Simulation summary

clean Si(001)-2×1 at an in-plane strain of −1.5%, neutral S atom on Si's site, 2.29 nm² cell by r2SCAN+rVV10 (remark: this method missed its lab check; includes a rearrangement of the surface; may include the trapping of the dopant's carrier) → ΔE(9→4) under a dimer row, negative when favorable -1.72 eV
clean As-terminated Si(001)-(2×1), neutral S atom on Si's site, 2.36 nm² cell by RPBE//r2SCAN+rVV10 (remark: r2SCAN+rVV10 missed its lab check; may include the trapping of the dopant's carrier) → ΔE(9→4) under a dimer row, negative when favorable 0.13 eV, layer-9-to-layer-6 segregation energy, negative values favour segregation 0.00 eV